According to r2SCAN+rVV10, amorphous Zr44Hf25Ti25Ta6 oxide (remark: a learned potential made the glass) has a harmonic lattice specific heat CV at 500 K of 0.479 J/g·K and a harmonic lattice specific heat CV at 600 K of 0.495 J/g·K.
At the r2SCAN+rVV10 level, melt-quenched amorphous arsenic-tellurium-selenium (37 at.% As, 17 at.% Te and 46 at.% Se) (remark: a learned potential made the glass) shows a harmonic lattice specific heat CV at 100 K of 0.211 J/g·K, a harmonic lattice specific heat CV at 150 K of 0.247 J/g·K, a harmonic lattice specific heat CV at 200 K of 0.264 J/g·K, a harmonic lattice specific heat CV at 250 K of 0.273 J/g·K, a harmonic lattice specific heat CV at 300 K of 0.278 J/g·K and a harmonic lattice specific heat CV at 400 K of 0.283 J/g·K.
According to r2SCAN+rVV10, amorphous Sb34Te66 (remark: a learned potential made the glass) has a harmonic lattice specific heat CV at 500 K of 0.197 J/g·K and a harmonic lattice specific heat CV at 600 K of 0.198 J/g·K.
At the r2SCAN+rVV10 level, amorphous Sb5Se72Te23 (remark: a learned potential made the glass) shows a harmonic lattice specific heat CV at 500 K of 0.267 J/g·K and a harmonic lattice specific heat CV at 600 K of 0.268 J/g·K.
According to r2SCAN meta-GGA, amorphous iron-zirconium-silicon (73 at.% Fe, 13 at.% Zr and 14 at.% Si) (remark: a learned potential made the glass) has a harmonic lattice specific heat CV at 100 K of 0.235 J/g·K, a harmonic lattice specific heat CV at 150 K of 0.319 J/g·K, a harmonic lattice specific heat CV at 200 K of 0.363 J/g·K, a harmonic lattice specific heat CV at 250 K of 0.388 J/g·K, a harmonic lattice specific heat CV at 300 K of 0.403 J/g·K and a harmonic lattice specific heat CV at 400 K of 0.419 J/g·K.
According to r2SCAN+rVV10, melt-quenched amorphous Zr₁₈.₄Al₁₁.₉Hf₈O₄₃.₈N₁₇.₉ (remark: a learned potential made the glass) has a harmonic lattice specific heat CV at 500 K of 0.500 J/g·K and a harmonic lattice specific heat CV at 600 K of 0.519 J/g·K.
At the r2SCAN+rVV10 level, melt-quenched amorphous ITZO (In:Sn:Zn = 60:30:10) (remark: a learned potential made the glass) shows a harmonic lattice specific heat CV at 100 K of 0.167 J/g·K, a harmonic lattice specific heat CV at 150 K of 0.242 J/g·K, a harmonic lattice specific heat CV at 200 K of 0.300 J/g·K, a harmonic lattice specific heat CV at 250 K of 0.342 J/g·K, a harmonic lattice specific heat CV at 300 K of 0.372 J/g·K and a harmonic lattice specific heat CV at 400 K of 0.409 J/g·K.
According to r2SCAN+rVV10, melt-quenched amorphous germanium-silicon-arsenic-selenium (21 at.% Ge, 18 at.% Si, 27 at.% As and 34 at.% Se) (remark: a learned potential made the glass) has a harmonic lattice specific heat CV at 500 K of 0.358 J/g·K and a harmonic lattice specific heat CV at 600 K of 0.362 J/g·K.